{"formula": "amorphous hydrogenated silicon carbonitride (a-SiCN:H) containing 39 at.% hydrogen (Si36N22C28H54 model)", "case": "reaction Si-C + NH3 → Si-NH2 + H-C of one molecule with one Si-C bond, minimum over the sampled bonds of this type", "xc": "rev-vdW-DF2 on r2SCAN+rVV10 geometries", "remark": "the same calculation in r2SCAN+rVV10 missed its lab check on reaction energies; the glass is a bond-switching model", "product-state energy with the free molecule plus empty glass as the zero of energy (negative = more stable) [eV]": -1.44}
{"formula": "elementary step SiFI* → SiI* + F* over the silicon-terminated (021) facet of C49-phase TiSi2 (axis convention a < c < b)", "xc": "rev-vdW-DF2", "remark": "not checked against measurements", "ΔE of reaction with adsorbates at infinite separation [eV]": -0.24}
{"formula": "the reaction Ta((CH3)3CN)(N(CH3)2)3(NH)* + H* → Ta((CH3)3CN)(N(CH3)2)2(NH)* + HN(CH3)2* on N-terminated ε-TaN(10-11)", "xc": "RPBE//rev-vdW-DF2", "remark": "this method puts whole depositions too far uphill", "ΔE of reaction with adsorbates at infinite separation [eV]": -1.05}
{"formula": "dissociation of adsorbed CHCCCHCHC into adsorbed CCHCHCCC and H on the Al/Ir-terminated IrAl(110) surface", "xc": "RPBE//rev-vdW-DF2", "remark": "not checked against measurements", "ΔE of reaction with adsorbates at infinite separation [eV]": -0.06}